Computed values

Task: estimate the DD-r2SCANH with spin-orbit coupling result for CuBe3AlO5 [P3m1].
Answer: calculated band gap 4.6 eV

Q: What does r2SCAN give for the (110) surface of Zr5Ir3Au7 [Cmcm]?
A: The electron work function is 3.8 eV.

Q: What does r2SCAN give for AcAs [Fm-3m]?
A: The volume per atom is 33 Å³/atom.

Q: What does r2SCAN give for IrPt6AuSi4 [#215]?
A: The E_f is -0.7 eV atom⁻¹.

Task: estimate the r2SCAN result for the (151) surface of ScNiB2 [Cmcm] (no spin).
Answer: surface energy 2.4 J/m2

Task: estimate the r2SCAN result for Ag7MnTiV7O8F32 [#1].
Answer: ρ 4.43 g/cc, formation energy with respect to competing phases 22 meV atom⁻¹ and cohesive energy per atom 4.54 eV atom⁻¹

Q: What does r2SCAN give for BaSr2RhPd2B3N3 [#115]?
A: The net magnetization is 0.0 μB per atom.

Task: estimate the r2SCAN result for stannite Cu2ZnSiTe4(001) surface.
Answer: IP 4.7 eV

Q: What does the study of a defect (r2SCAN, against HSE06's band edges) give for interstitial H in CdIn2SnAs4 [#121]?
A: The defect formation energy for a midgap Fermi level, minimized over the allowed atomic chemical potentials is 1.05 eV.

Task: estimate the r2SCAN result for Sr24MnNbW6N32(010) surface [#8] (spin-restricted).
Answer: surface energy 1.2 J/m2

Task: estimate the r2SCAN result for Fe2Ga [#139].
Answer: largest site-resolved magnetic moment 2.67 μB, saturation magnetic polarisation J_s 1.57 T, magnitude of the spin polarisation P at the Fermi energy 2 % and energy change from FM to the most stable non-FM ordering 75 meV per magnetic atom

Task: estimate the r2SCAN+rVV10 result for Ga2Al7As9 [#156].
Answer: volume per atom 23 Å³/atom

Q: What does r2SCAN+U give for FeOF [#26]?
A: The volume per atom is 12 Å³/atom.

Task: estimate the r2SCAN+U result for TiV2O6 [P42/mnm].
Answer: largest site-resolved magnetic moment 0.83 μB, saturation magnetic polarisation J_s 0.26 T and energy change from FM to the most stable non-FM ordering 5 meV per magnetic atom

Task: estimate the r2SCAN result for Ba5Nb16O23F2 [#139].
Answer: net magnetization 0.0 μB per atom

Q: What does r2SCAN give for PbMgO3 [R-3]?
A: The ρ is 7.61 g/cc and the cohesive energy per atom is 4.38 eV atom⁻¹.

Q: What does PBEsol give for TbIrSi(201) surface [#62]?
A: The electron work function is 3.6 eV.

Q: What does r2SCAN give for the neutral Fe vacancy in Fe2Rh3Zn [#164] (Fe-rich limit)?
A: The defect formation enthalpy ΔH_f is 2.7 eV.

Task: estimate the r2SCAN result for NaLiO(301) surface [#62].
Answer: surface energy 0.6 J/m2

Task: estimate the r2SCAN, harmonic result for Sc2MgCu2 [#127].
Answer: r2SCAN frequency of the lowest optical mode at Γ (negative values denote imaginary frequencies) 49 cm^-1, highest zone-centre mode frequency from r²SCAN, neglecting LO–TO splitting 255 cm^-1, lowest r2SCAN phonon frequency at zone-boundary points q = G/2 (negative if imaginary) -27 cm^-1, max. imag. phonon freq. (r2SCAN, listed as negative, 0 if none) -27 cm^-1 and maximum phonon frequency (r2SCAN) 255 cm^-1

Q: What does r2SCAN give for ZnAl2O4 spinel?
A: The E_f is -2.9 eV atom⁻¹.
Experiment gives it a formation enthalpy of -2071 kJ/mol (298 K).

Q: What does r2SCAN give for Au3Ti8N6 [R-3m] (no spin)?
A: The ρ is 8.78 g/cc, the cohesive energy per atom is 5.99 eV atom⁻¹ and the N(E_F) is 0.46 per eV per atom.

Q: What does r2SCAN give for Ca2Cu3Be4Al3 [#65]?
A: The ρ is 3.66 g/cc, the formation energy with respect to competing phases is 111 meV atom⁻¹, the cohesive energy per atom is 3.62 eV atom⁻¹ and the N(E_F) is 0.27 per eV per atom.

Q: What does r2SCAN+rVV10 give for Ca5MgCd4O10 [#12]?
A: The bulk modulus B_0 is 136 GPa.